Computed values

r2SCAN meta-GGA gives UCo2Ge2 [C2/m] a modulus of the U atomic spin moment with SO coupling of 1.83 Bohr magnetons.

r2SCAN meta-GGA predicts that monoclinic RuSi2Y [P21/m, No. 11] has an elastic stiffness constant C11 of 257 GPa, an elastic stiffness constant C12 of 108 GPa, an elastic stiffness constant C13 of 75.6 GPa, an elastic stiffness constant C22 of 187 GPa, an elastic stiffness constant C23 of 98.0 GPa and an elastic stiffness constant C33 of 257 GPa.